Calculated properties

L12 NbRh3 / BLYP / electronic density of states near the Fermi level (within about 0.2 eV) 0.582 states/eV per atom / ⟨vF⟩ 5.279 10⁵ m/s
tetragonal WMo3 (No. 123) / LAK (remark: doubtful) / electronic density of states near the Fermi level (within about 0.2 eV) 0.418 states/eV per atom